Simulation summary

[r2SCAN on r2SCAN+rVV10 geometries] (0001)-oriented β-Si3N4 with surface concentrations of 6.0 × 10¹⁴ NH2/cm² and 6.0 × 10¹⁴ NH/cm², C atom (in C13H17HfO; bonded to 3 H and O) of the adsorbed product of the step N-H* + Hf(MeCp)2Me(OMe) → N-Hf(MeCp)2(OMe)* + CH4, surface coverage 0.67 nm⁻² (remark: the product may have lower forms): net Bader charge of the carbon atom in the ground state = 0.56 e, final-state Bader charge of C, including the core-hole charge = -0.55 e, core-hole-induced increase in the adsorbate's Bader electron count (overestimates CT) = 0.10
[optB88-vdW//rev-vdW-DF2] MoO2(CH3)Br adsorbed on the Mo (321) facet (remark: the same calculation in rev-vdW-DF2 missed its lab check; some starts fell apart, so it may be short-lived): ΔEf (vs. Mo(s), HBr(g), CH4(g), H2O(g), H2(g)) = -4.95 eV
[harmonic transition-state theory on r2SCAN+rVV10//rev-vdW-DF2] dissociation of adsorbed SiHCH3 into adsorbed SiCH3 and H on W(110) (remark: the same calculation in rev-vdW-DF2 missed its lab check on barriers): log10(kf/s⁻¹) at 200 °C = 13.0, log10(kf/s⁻¹) at 300 °C = 13.1, log10(kf/s⁻¹) at 400 °C = 13.1, log10 of the site-normalized backward rate constant in s⁻¹ at unit coverages, 300 °C = 8.6
[RPBE//rev-vdW-DF2] Ta(CH3O)3(NH2)(ads) → Ta(CH3O)3(NH)(ads) + H(ads) on ε-TaN(10-11) (N termination) (remark: this method puts whole depositions too far uphill): ΔE of reaction with adsorbates at infinite separation = -0.64 eV